Calculated properties

crystal; system; functional; minimum nonbonded H(ads)···Mg(surf) distance [Å]; largest C-H bond length change, adsorbed minus free molecule [Å]
CH4 adsorbed on fluorinated MgO(111), with 13.1 bridging F per nm²; coverage 1.09 per nm², intact; r2SCAN+rVV10; 3.40; 0.001